At the HSE06 hybrid DFT level, monoclinic La6RhCl11 in C2/m shows a calculated minimum vertical gap between the valence and conduction bands of 1.41 eV and a calculated SOC-corrected band gap of 1.30 eV. According to r2SCAN meta-GGA, rhombohedral Na4PaHf3S8 in R-3m has an average Bader volume per Na atom of 8.9 Å³, an average Bader volume per Pa atom of 19.7 Å³, an average Bader volume per Hf atom of 13.6 Å³ and an average Bader volume per S atom of 28.4 Å³. According to r2SCAN+rVV10, AgIn2Se4 in P-42m has an average net Bader charge per Ag atom of 0.34 e, an average net Bader charge per In atom of 1.11 e and an average net Bader charge per Se atom of -0.64 e. According to r2SCAN meta-GGA, tetragonal ScV2Al4 in I4/mmm has a plasma energy of 2.82 eV, a r.m.s. Fermi speed of 3.74 ×10⁵ m/s, a product of resistivity and mean free path of 23.6 ×10⁻¹⁶ Ω m², a lowest plasma frequency ωp of 1.93 eV, a plasma frequency along the direction where it is highest of 3.18 eV and an electrical resistivity times electron mean free path (ρ·λ) for transport along the best axis of 18.7 ×10⁻¹⁶ Ω m².